DFT results

At the RPBE level, a-Al2O3/a-SiO2 interface with a nearby oxygen vacancy (6.1 Å into the amorphous SiO2 from interface 1, total charge 0, reaction: among the atoms of Si-Si + H2O, a step that breaks O-H and forms Si-H) (remark: one path at one site in one model; may include a change elsewhere in the stack; the start is hardly a minimum; not checked against measurements) shows an energy of the initial state relative to the neutral site alone and H2O in the gas of -0.03 eV. According to DFT-r2SCAN, an O vacancy near the interface of HfO2/SiO2 on Si(001) (model 2) (0.5 Å into the Si from interface 1, the upper (001) face of Si against SiO2, total charge 0, reaction: Si-Si + H2O → Si-OH + H-Si) (remark: one path at one site in one model; not checked against measurements) has an energy of the initial state relative to the neutral site alone and H2O in the gas of -0.46 eV, an energy of the transition state relative to the neutral site alone and H2O in the gas of 0.95 eV and an energy of the final state relative to the neutral site alone and H2O in the gas of -0.73 eV.